Q: What does DFT (PBEsol) give for CsLiZn₂P₂ (P-3m1)?
A: The Debye temperature from elastic wave velocities is 303.8 K.

Q: What does DFT (PBEsol) give for RbKPdCl4 (Pmmm)?
A: The Debye temperature from elastic wave velocities is 173.7 K.

Q: What does DFT (PBEsol) give for Cs₄ZnSb₂ (R-3m)?
A: The Debye temperature from elastic wave velocities is 98.37 K.

Q: What does HSE12s give for Ta₃In (P4/mmm)?
A: The Debye temperature from elastic wave velocities is 304.3 K.

Task: estimate the DFT (PBEsol) result for TiCoSi (Pnma).
Answer: Debye temperature from elastic wave velocities 606.9 K

Task: estimate the PET-OMat-S (machine-learned potential) result for Ag₂Sc₂SSe₃ (C2).
Answer: Debye temperature from elastic wave velocities 151.5 K

Q: What does DFT (PBEsol) give for Nb₂RuCo (P4/mmm)?
A: The Debye temperature from elastic wave velocities is 317.6 K.

Q: What does DFT (PBEsol) give for SrMg₅As₄ (P-3m1)?
A: The Debye temperature from elastic wave velocities is 330.4 K.